Computed values

| Compound | Symmetry | Case | Theory | Remark | Result |
|---|---|---|---|---|---|
| wurtzite GaN | #186 | Ta_{i} defect, 1E20 defects/cc, defect charge +3, free-carrier scattering off | r2SCAN + T-matrix and Boltzmann transport | this method missed its lab check on dopants that give free carriers; the defect's scattering is probably a little low | κ_L (⊥ c, 300 K) 51.8 W/m-K; c-axis lattice thermal conductivity κ_L at room temperature 40.1 W/m-K |
| wurtzite InN | #186 | Y_{In} defect, neutral charge state, defect density 1×10²⁰ cm⁻³ | PBEsol (partly with r2SCAN force constants) + T-matrix and Boltzmann transport | the same calculation in r2SCAN missed its lab check; the host's gap nearly or wholly closes in this functional | κ_L (⊥ c, 300 K) 83.0 W/m-K; c-axis lattice thermal conductivity κ_L at room temperature 84.9 W/m-K |
| zinc-blende BP | F-43m | copper atom occupying a boron lattice site, charge state -2, free-carrier scattering neglected, defect concentration 1 × 10²⁰ cm⁻³ | r2SCAN + T-matrix and Boltzmann transport | this method missed its lab check on dopants that give free carriers | lattice thermal conductivity (T = 300 K, boundary mean free path Λ_b = 20 nm) 25.9 W/m-K; lattice thermal conductivity (T = 300 K, boundary mean free path Λ_b = 100 nm) 55.0 W/m-K; lattice thermal conductivity (T = 300 K, boundary mean free path Λ_b = 1000 nm) 89.8 W/m-K |
| monoclinic HfO2 | P21/c | N on O's site, threefold O site, charge +4, 1 unpaired electron, N relaxed off the site, like an interstitial beside a vacancy, no free-carrier scattering, 1e20 defects/cm³, axes a < b < c | r2SCAN + T-matrix and Boltzmann transport | this method missed its lab check on dopants that give free carriers; the defect's scattering is probably a little low; leaves out scattering by the defect's spin or reorientation; the host's anharmonic force constants fit less well than usual | lattice thermal conductivity along the a axis at room temperature 9.67 W/m-K; κ_L along b at room temperature 10.5 W/m-K; lattice thermal conductivity κ_L along c* at room temperature 8.45 W/m-K |
| corundum-type Ga2O3 | - | C_{O} defect, spin-1/2 defect with q = -1, phonon-electron scattering omitted, mean over crystal directions | HSE06 (partly with r2SCAN force constants) + T-matrix and Boltzmann transport | the same calculation in r2SCAN missed its lab check on dopants that give free carriers; the defect's scattering is probably a little low; leaves out scattering by the defect's spin or reorientation; the change in the bonds probably reaches beyond the atoms calculated | lattice heat conductivity for 1 × 10¹⁷ defects per cubic centimetre at room temperature 14.7 W/m-K; κ_L at room temperature with 1 × 10¹⁸ defects/cm³ 14.7 W/m-K; lattice heat conductivity for 1 × 10¹⁹ defects per cubic centimeter at room temperature 14.6 W/m-K; 300 K lattice thermal conductivity at a defect density of 1E20 cm-3 13.9 W/m-K; κ_lat(300 K) at a defect concentration of 1×10²¹ cm⁻³ 10.5 W/m-K |
| c-In2O3 | - | B_{O} defect, 1×10²⁰ cm⁻³ defects in the +5 charge state, B displaced on relaxation into an interstitial–vacancy-like pair, without phonon–carrier scattering | HSE06 (partly with r2SCAN force constants) + T-matrix and Boltzmann transport | the same calculation in r2SCAN missed its lab check on dopants that give free carriers; the defect's scattering is probably a little low | lattice thermal conductivity (T = 300 K, boundary mean free path Λ_b = 20 nm) 2.84 W/m-K; lattice thermal conductivity (T = 300 K, boundary mean free path Λ_b = 100 nm) 4.11 W/m-K; lattice thermal conductivity (T = 300 K, boundary mean free path Λ_b = 1000 nm) 6.47 W/m-K |
| beta-Si3N4 | P63/m | Bi on Si's site, charge -1, Bi relaxed off the site, like an interstitial beside a vacancy, no free-carrier scattering, 1e20 defects/cm³, averaged over directions | r2SCAN + T-matrix and Boltzmann transport | this method missed its lab check on dopants that give free carriers; the defect's scattering is probably a little low; this method makes the pure crystal's conductivity far too high | κ_L (300 K, defect IFC perturbation only) 87.6 W/m-K |
| 3C-SiC | - | P_{i} defect, 1E20 defects/cc, defect charge +1, free-carrier scattering off | r2SCAN + T-matrix and Boltzmann transport | this method missed its lab check on dopants that give free carriers; the defect's scattering is probably a little low; may not be converged in the phonon mesh | lattice thermal conductivity (T = 300 K, boundary mean free path Λ_b = 20 nm) 25.9 W/m-K; lattice thermal conductivity (T = 300 K, boundary mean free path Λ_b = 100 nm) 49.6 W/m-K; lattice thermal conductivity (T = 300 K, boundary mean free path Λ_b = 1000 nm) 77.9 W/m-K |
| zinc blende ZnTe | - | Si_{Te} defect, 1E20 defects/cc, defect charge -2, free-carrier scattering off | PBEsol (partly with r2SCAN force constants) + T-matrix and Boltzmann transport | the same calculation in r2SCAN missed its lab check on dopants that give free carriers; the defect's scattering is probably a little low; the change in the bonds probably reaches beyond the atoms calculated | lattice thermal conductivity (T = 300 K, boundary mean free path Λ_b = 20 nm) 2.44 W/m-K; lattice thermal conductivity (T = 300 K, boundary mean free path Λ_b = 100 nm) 4.93 W/m-K; lattice thermal conductivity (T = 300 K, boundary mean free path Λ_b = 1000 nm) 10.3 W/m-K |
| rhombohedral ZnInGaO4 | #160 | Hf_{Ga} defect, ordered model, q = +1, n_def = 1×10²⁰ cm⁻³, without phonon-carrier scattering | r2SCAN + T-matrix and Boltzmann transport | this method missed its lab check on dopants that give free carriers; the defect's scattering is probably a little low; the real, disordered material conducts heat much less well | c-axis lattice thermal conductivity κ_L at room temperature 15.4 W/m-K |
| cubic AlSb | #216 | O_{i} defect, neutral charge state, defect density 1×10²⁰ cm⁻³ | PBEsol (partly with r2SCAN force constants) + T-matrix and Boltzmann transport | the same calculation in r2SCAN missed its lab check; from a small supercell, whose images affect the defect strongly; rough, as an atom is too loosely held to be harmonic | lattice thermal conductivity κ_L at room temperature with the defect modeled as a massless force-constant perturbation 22.4 W/m-K |
| rutile GeO2 | - | W_{Ge} defect, direction-averaged, q = +2, n_def = 1e20 cm⁻³, carrier-phonon scattering not included | PBEsol (partly with r2SCAN force constants) + T-matrix and Boltzmann transport | the same calculation in r2SCAN missed its lab check on dopants that give free carriers; the defect's scattering is probably a little low; rough, as a distortion around the defect is nearly unstable | lattice thermal conductivity (T = 300 K, boundary mean free path Λ_b = 20 nm) 11.4 W/m-K; lattice thermal conductivity (T = 300 K, boundary mean free path Λ_b = 100 nm) 18.2 W/m-K; lattice thermal conductivity (T = 300 K, boundary mean free path Λ_b = 1000 nm) 25.7 W/m-K |
| zinc-blende ZnSe | F-43m | Ge on Zn's site, charge +2, no free-carrier scattering | PBEsol (partly with r2SCAN force constants) + T-matrix and Boltzmann transport | the same calculation in r2SCAN missed its lab check on dopants that give free carriers; the defect's scattering is probably a little low; the change in the bonds probably reaches beyond the atoms calculated | lattice heat conductivity for 1 × 10¹⁷ defects per cubic centimetre at room temperature 18.2 W/m-K; κ_L at room temperature with 1 × 10¹⁸ defects/cm³ 18.1 W/m-K; lattice heat conductivity for 1 × 10¹⁹ defects per cubic centimeter at room temperature 17.8 W/m-K; 300 K lattice thermal conductivity at a defect density of 1E20 cm-3 15.3 W/m-K; κ_lat(300 K) at a defect concentration of 1×10²¹ cm⁻³ 8.96 W/m-K |
| cubic BAs | #216 | Co_{i} defect, net charge: +1, unpaired electrons: 2, free-carrier scattering omitted | r2SCAN + T-matrix and Boltzmann transport | this method missed its lab check on dopants that give free carriers; leaves out scattering by the defect's spin or reorientation | lattice heat conductivity for 1 × 10¹⁷ defects per cubic centimetre at room temperature 1420 W/m-K; κ_L at room temperature with 1 × 10¹⁸ defects/cm³ 1150 W/m-K; lattice heat conductivity for 1 × 10¹⁹ defects per cubic centimeter at room temperature 499 W/m-K; 300 K lattice thermal conductivity at a defect density of 1E20 cm-3 151 W/m-K; κ_lat(300 K) at a defect concentration of 1×10²¹ cm⁻³ 61.4 W/m-K |
| zinc-blende InP | F-43m | interstitial Au, charge +1, no free-carrier scattering | PBEsol (partly with r2SCAN force constants) + T-matrix and Boltzmann transport | the same calculation in r2SCAN missed its lab check on dopants that give free carriers; the defect's scattering is probably a little low; rough, as an atom is too loosely held to be harmonic | lattice heat conductivity for 1 × 10¹⁷ defects per cubic centimetre at room temperature 50.4 W/m-K; κ_L at room temperature with 1 × 10¹⁸ defects/cm³ 45.4 W/m-K; lattice heat conductivity for 1 × 10¹⁹ defects per cubic centimeter at room temperature 29.2 W/m-K; 300 K lattice thermal conductivity at a defect density of 1E20 cm-3 12.9 W/m-K |
| B4 ZnO | - | Au_{Zn} defect, q = +1, Au displaced from the lattice site, without electron-phonon scattering, isotropic average | HSE06 (partly with r2SCAN force constants) + T-matrix and Boltzmann transport | the same calculation in r2SCAN missed its lab check on dopants that give free carriers; the defect's scattering is probably a little low | lattice heat conductivity for 1 × 10¹⁷ defects per cubic centimetre at room temperature 54.0 W/m-K; κ_L at room temperature with 1 × 10¹⁸ defects/cm³ 53.0 W/m-K; lattice heat conductivity for 1 × 10¹⁹ defects per cubic centimeter at room temperature 46.1 W/m-K; 300 K lattice thermal conductivity at a defect density of 1E20 cm-3 28.0 W/m-K; κ_lat(300 K) at a defect concentration of 1×10²¹ cm⁻³ 10.4 W/m-K |